DFT results

We ran r2SCAN meta-GGA on a pair made of a Cu interstitial defect and S substituting for O (Cuᵢ–S_{O}) in m-HfO₂ (charge-state-specific ground-state geometry) (remark: not checked against measurements) and found that its ε(+/−) − Ev is 3.95 eV, its shift per unit pressure of the (+1/-1) defect level measured from the valence band edge, ET − EV is 47 meV/GPa and its pressure coefficient of EC − ε(+1/-1) is -41 meV/GPa.
We ran HSE06 hybrid DFT on Sc substituting for Al (ScAl) in alpha-Al₂O₃ (space group R3̄c) (total magnetic moment 1 μB for q = +1 and 0 μB for q = 0) and found that its ε(+/0) − Ev is 0.18 eV and its Ec − ε(+/0) is 7.93 eV.
When N on C's site next to O on C's site in 4H-SiC (space group P63mc) (on the hexagonal site of C and the hexagonal site of C, net spin 1 μB at charge +2 and 0 μB at charge +1, in a metastable form at charge +1) is calculated with DD-r2SCAN (remark: the pair isn't bound at some charges), the ε(2+/+) − Ev is 2.00 eV and the Ec − ε(2+/+) is 1.50 eV.
When a pair made of Sr substituting for Hf and La substituting for Zr (SrHf–LaZr) in HfZrO₄ (space group Pc) (chemically ordered alloy, most stable configuration at every charge state) is calculated with HSE06 hybrid DFT (remark: the pair may not be bound; its two charges lie on unlike sites or axes; not checked against measurements), the ε(−/3−) − Ev is 1.46 eV, the shift per unit pressure of the (-1/-3) defect level measured from the valence band edge, ET − EV is 4 meV/GPa and the pressure coefficient of EC − ε(-1/-3) is 6 meV/GPa.